DFT results

When H2 adsorbed on amorphous SiO2 with 4.1 OH per nm², carrying the product of O-H* + Mo(PhEt)2 → O-Mo(PhEt)(PhEt·H)* (1.45 nm² cell) is calculated with HSE06-D3(BJ)//r2SCAN+rVV10 (remark: not checked against measurements; one patch of a glass that a learned potential made; the precursor's own reaction is doubtful; the slab has a lower form), the energy change on adsorption of the intact molecule (negative if bound) is -0.10 eV.
When (dimethylamino)trimethylsilane adsorbed on Ru(0001) surface covered by disordered RuO₂ with 3.8 OH/nm² (Ru native-oxide model) (1.57 nm² supercell) is calculated with rev-vdW-DF2//r2SCAN+rVV10 (remark: not checked against measurements; includes a change of the surface's moments; includes a rearrangement of the surface; its electronic state is in doubt; one patch of a glass that a learned potential made), the energy change on adsorption of the intact molecule (negative if bound) is -1.30 eV.
We ran r2SCAN+rVV10 on MoO2Cl2 adsorbed on a full inhibitor layer of butylphosphonic acid (bound by BuPO3H2 → PC4H10O3* + ½ H2; 5.4 per nm²), less one molecule per cell, on bare Cu(111) surface (1.48 nm² supercell) (remark: not checked against measurements; the reference layer relaxed to a lower form) and found that its energy change on adsorption of the intact molecule (negative if bound) is -0.55 eV.
When H2 adsorbed on amorphous TiO₂ (4.1 OH/nm²) after the reaction Mo(CO)₆ → Mo(CO)₅* + CO (1.46 nm² supercell) is calculated with rev-vdW-DF2//r2SCAN+rVV10 (remark: not checked against measurements; one patch of a glass that a learned potential made), the energy change on adsorption of the intact molecule (negative if bound) is -0.07 eV.
We ran optB88-vdW//r2SCAN+rVV10 on MoF6 adsorbed on a full inhibitor layer of (dimethylamino)trimethylsilane (bound by SiMe3(NMe2) + H* → SiC3H9* + C2H7N; 2.7 per nm²) on amorphous Al₂O₃ with 7.2 OH per 100 Å² of surface (1.11 nm² supercell) (remark: not checked against measurements; one patch of a glass that a learned potential made; the slab has a lower form) and found that its energy change on adsorption of the intact molecule (negative if bound) is -0.63 eV.
We ran rev-vdW-DF2//r2SCAN+rVV10 on aniline adsorbed on Si(100)-(2×1) with one Si–OH and one Si–H per dimer and all Si–OH sites along the same edge of the row (1.18 nm² supercell) (remark: not checked against measurements) and found that its energy change on adsorption of the intact molecule (negative if bound) is -0.76 eV.
When MoOCl4 adsorbed on a full inhibitor layer of ethanol (bound by EtOH → C2H5O* + ½ H2; 6.7 per nm²), less one molecule per cell, on bare W(110) surface (1.48 nm² supercell) is calculated with optB88-vdW//r2SCAN+rVV10 (remark: not checked against measurements; the inhibitors move aside, over an unknown barrier; the reference layer relaxed to a lower form), the energy change on adsorption of the intact molecule (negative if bound) is -3.53 eV.
We ran HSE06-D3(BJ)//r2SCAN+rVV10 on BCl3 adsorbed on amorphous HfO₂ with 6.7 OH per 100 Å² of surface (1.19 nm² supercell) (remark: not checked against measurements; includes a surface proton's move; one patch of a glass that a learned potential made) and found that its energy change on adsorption of the intact molecule (negative if bound) is -2.40 eV.
When (cyclopentadienyl)tris(dimethylamido)hafnium adsorbed on a full inhibitor layer of benzenethiol (bound by PhSH + NH2* → C6H5S* + NH3; 3.4 per nm²) on a-Si₃N₄ with 4.3 NH₂/nm² and 4.3 NH/nm² (1.16 nm² supercell) is calculated with optB88-vdW//r2SCAN+rVV10 (remark: not checked against measurements; one patch of a glass that a learned potential made; the slab has a lower form), the energy change on adsorption of the intact molecule (negative if bound) is -1.00 eV.
We ran rev-vdW-DF2//r2SCAN+rVV10 on H2 adsorbed on a full inhibitor layer of bis(dimethylamino)dimethylsilane (bound by SiMe2(NMe2)2 → SiC6H17N2* + ½ H2; 1.9 per nm²) on bare Ru(0001) surface (1.57 nm² supercell) (remark: r2SCAN+rVV10 missed its lab check on layers' densities and losses; the reference surface relaxed to a lower form) and found that its energy change on adsorption of the intact molecule (negative if bound) is -0.05 eV.
We ran rev-vdW-DF2//r2SCAN+rVV10 on Hf(NO3)4 adsorbed on amorphous Ta₂O₅ with 4.7 OH per 100 Å² of surface (1.27 nm² supercell) (remark: not checked against measurements; one patch of a glass that a learned potential made; the slab has a lower form) and found that its energy change on adsorption of the intact molecule (negative if bound) is -2.03 eV.
We ran r2SCAN+rVV10 on MoO2Cl2 adsorbed on a full inhibitor layer of butanal (bound by butanal → C4H7O* + ½ H2; 5.6 per nm²) on pristine TiN(100) (1.78 nm² supercell) (remark: not checked against measurements; it binds more strongly between the inhibitors) and found that its energy change on adsorption of the intact molecule (negative if bound) is -0.60 eV.
We ran RPBE//r2SCAN+rVV10 on H2 adsorbed on a full inhibitor layer of (dimethylamino)trimethylsilane (bound by SiMe3(NMe2) → SiC5H14N* + ½ H2; 2.0 per nm²) on bare Mo(110) surface (1.54 nm² supercell) (remark: r2SCAN+rVV10 missed its lab check on layers' densities and losses) and found that its energy change on adsorption of the intact molecule (negative if bound) is 0.22 eV.
We ran HSE06-D3(BJ)//r2SCAN+rVV10 on butanethiol adsorbed on hydroxylated (0001) surface of wurtzite ZnO with 5.6 bridging OH groups per nm² (1.08 nm² supercell) (remark: not checked against measurements; includes a rearrangement of the surface; the polar slab has an unscreened field) and found that its energy change on adsorption of the intact molecule (negative if bound) is -0.90 eV.
When H2 adsorbed on bare Co(0001) surface (0.84 nm² supercell) is calculated with rev-vdW-DF2//r2SCAN+rVV10 (remark: this method missed its lab check on desorption), the energy change on adsorption of the intact molecule (negative if bound) is -0.27 eV.
When bis(ethylcyclopentadienyl)ruthenium adsorbed on a full inhibitor layer of acetylacetone (enol) (bound by Hacac + OH* → C5H7O2* + H2O; 2.8 per nm²) on Cu2O(100) with 5.6 bridging OH per nm² (a model of copper's native oxide) (1.43 nm² cell) is calculated with HSE06-D3(BJ)//r2SCAN+rVV10 (remark: not checked against measurements), the energy change on adsorption of the intact molecule (negative if bound) is -0.69 eV.